HSE06 on r²SCAN geometries gives an O atom (bonded to 1 In, 1 Ga and 1 Zn; 2.66 Å from the defect) at interstitial H (charge -1; as H on metal; nearest metals Zn at 1.6 Å, Zn at 1.7 Å, Zn at 2.8 Å, Zn at 2.8 Å and Ga at 3.0 Å) in non-crystalline In–Ga–Zn oxide with [In]:[Ga]:[Zn] = 2:1:3 (remark: such values missed their lab check; a learned potential made the glass; usually not the lowest form at this charge) an electric quadrupole coupling constant C_Q of the O-17 nucleus of 5.24 MHz.

DFT-r2SCAN predicts that an O atom (bonded to 2 In and 1 Ga; 3.28 Å from the defect) at an O vacancy (charge 0; the missing O was bonded to 1 In and 2 Ga; nearest metals Ga at 1.3 Å, Ga at 1.8 Å, In at 2.4 Å, Ga at 3.3 Å and Ga at 3.6 Å) in amorphous InGaO_x (In/Ga = 1/5) (remark: such values missed their lab check; a learned potential made the glass) has an electric quadrupole coupling constant C_Q of the O-17 nucleus of 4.51 MHz and a quadrupolar asymmetry parameter ηQ of 0.60.

DFT-r2SCAN gives an O atom (bonded to 3 Ga; 3.47 Å from the defect) at an O vacancy holding two H (charge 0; as two H on metals; the missing O was bonded to 2 Ga and 2 Zn; nearest metals Zn at 1.7 Å, Ga at 2.0 Å, Ga at 2.2 Å, Zn at 2.4 Å and Zn at 3.5 Å) in amorphous Ga-Zn oxide (Ga:Zn = 2:1) (remark: such values missed their lab check; a learned potential made the glass) an electric quadrupole coupling constant C_Q of the O-17 nucleus of 4.59 MHz and a quadrupolar asymmetry parameter ηQ of 0.35.

LAK on r²SCAN geometries predicts that an O atom (bonded to 2 In and 1 Zn at 1.97 to 2.12 Å) in non-crystalline In–Ga–Zn oxide with [In]:[Ga]:[Zn] = 1:2:1 (defect-free, quenched sample 7) (remark: such values missed their lab check; a learned potential made the glass) has an electric quadrupole coupling constant C_Q of the O-17 nucleus of -3.48 MHz.

LAK on r²SCAN geometries gives an O atom (bonded to 2 Ga and 1 Zn; 3.97 Å from the defect) at an O vacancy holding two H (charge 0; as two H on metals; the missing O was bonded to 3 Ga; nearest metals Ga at 1.7 Å, Ga at 1.9 Å, Ga at 2.0 Å, Ga at 3.2 Å and Zn at 3.2 Å) in amorphous GaZnO_x (Ga/Zn = 5/1) (remark: such values missed their lab check; a learned potential made the glass; includes a lasting rearrangement of the glass) an electric quadrupole coupling constant C_Q of the O-17 nucleus of 4.63 MHz.

LAK on r²SCAN geometries gives an O atom (bonded to 1 Ga and 3 Zn at 1.89 to 2.09 Å) in amorphous GaZnO_x (Ga/Zn = 1/2) (defect-free, quenched sample 7) (remark: such values missed their lab check; a learned potential made the glass) an electric quadrupole coupling constant C_Q of the O-17 nucleus of -1.92 MHz.

HSE06 on r²SCAN geometries predicts that an O atom (bonded to 2 In and 2 Ga; to 1 In and 2 Ga without the defect; 3.42 Å from the defect) at an O vacancy (charge +2; the missing O was bonded to 1 In and 2 Ga; nearest metals Ga at 2.0 Å, In at 2.0 Å, Ga at 3.0 Å, Ga at 3.1 Å and Ga at 3.5 Å) in amorphous In-Ga-Zn oxide (In:Ga:Zn = 2:3:1) (remark: such values missed their lab check; a learned potential made the glass) has an electric quadrupole coupling constant C_Q of the O-17 nucleus of -1.94 MHz.

LAK on r²SCAN geometries predicts that an O atom (bonded to 2 In and 1 Ga at 1.85 to 2.14 Å) in non-crystalline In–Ga–Zn oxide with [In]:[Ga]:[Zn] = 1:4:1 (defect-free, quenched sample 5) (remark: such values missed their lab check; a learned potential made the glass; the sign means little, as η is near 1) has an electric quadrupole coupling constant C_Q of the O-17 nucleus of -4.82 MHz.